Simulation summary

Within HSE06, BiSnGa (#107) ((100) plane strained biaxially by +1%, remaining dimensions unchanged) is found to have a density of states within about 0.2 eV of the Fermi level of 0.396 states/eV per atom, a mean Fermi velocity of 13.00 10⁵ m/s, an energy relative to the unstrained cell of 1.781 meV/atom and a mean in-plane stress, positive in tension of 1.188 GPa. Within r2SCAN, La2RhPdB2N2 (P-4m2) is found to have a density of states within about 0.2 eV of the Fermi level of 0.287 states/eV per atom, a shear modulus (Hill average) of 72.63 GPa, a Young's modulus (Hill average) of 189.7 GPa, an elastic constant C11 of 227.9 GPa, an elastic constant C12 of 121.7 GPa and an elastic constant C13 of 122.0 GPa. Within PBEsol, Al3Y2Si2 (#12) ((100) biaxial strain, ε = -2.4%) is found to have a density of states within about 0.2 eV of the Fermi level of 0.295 states/eV per atom, an energy relative to the unstrained cell of 15.46 meV/atom and a mean in-plane stress, positive in tension of -5.655 GPa. VSe (#194) was studied in r2SCAN+SOC (remark: not the ground state; doubtful: the average over energy may be far from the value at the Fermi level itself, and can even change the other way), where its density of states within about 0.2 eV of the Fermi level equals 0.123 states/eV per atom. Os2Y2CGe2 (#12) was studied in BEEF-vdW, where its density of states within about 0.2 eV of the Fermi level equals 0.398 states/eV per atom. Within r2SCAN, CoNi3Ag4 (R3m) is found to have a density of states within about 0.2 eV of the Fermi level of 0.668 states/eV per atom, a spin polarisation near the Fermi level of -58.03 % and a largest spin moment on one atom of 2.049 μB. Within PBEsol+SOC, LaPd2Ga (P63/mmc) is found to have a density of states within about 0.2 eV of the Fermi level of 0.532 states/eV per atom. Ga2CuBa (#63) was studied in r2SCAN+SOC, where its density of states within about 0.2 eV of the Fermi level equals 0.413 states/eV per atom.